Computed values

GeBi2Sb2Te7 in #156, point defect Zr_Bi (site 1 of 2), doped with 16.7% zirconium | rev-vdW-DF2 | lattice constant a: 4.349 Å | lattice constant c: 23.66 Å | mean distance from the doped site to its 6 nearest neighbours: 2.951 Å | change in volume per atom: -0.540 %
Al2O3 in #160, (11-20)-oriented surface, slab thickness = 6.0 Å | LDA | electron affinity: 3.02 eV [experimental value: Al2O3 (phase not stated): electron affinity = 1 eV]
Ge2Si in #156, point defect Ge_Si (q = 0) (site 1 of 2), germanium-rich, 24 atoms/cell | PBEsol (remark: doubtful: it includes the strain energy of another functional's geometry) | defect formation energy: 0.01 eV
CdS in I-4m2, neutral Cd vacancy, under -0.5% of biaxial strain in the (001) plane, 32-atom cell | PBE+D3(BJ) (remark: doubtful: the moment doesn't fit the electron count, so bands are partly filled on this k-mesh) | net spin moment of the cell: 0.889 μB | largest spin moment on one atom: 0.167 μB
NiSi in #59, (010)-oriented surface, slab thickness = 4.9 Å | r2SCAN | mean distance to the nearest neighbour: 2.294 Å | distance between the film's outermost nuclei: 3.121 Å | shortest distance between two atoms: 2.273 Å
chalcopyrite CuGaS2, (110)-oriented surface, slab thickness = 7.5 Å | r2SCAN (remark: doubtful) | shortest distance between two atoms: 2.169 Å
RuPt4 in #71, (001)-oriented surface, slab thickness = 6.9 Å | PBEsol | density of states within about 0.2 eV of the Fermi level: 1.098 states/eV per atom
In5GaAsSb5 in Cm | PET-OMat-S (machine-learned potential) | volume: 34.2 Å³ per atom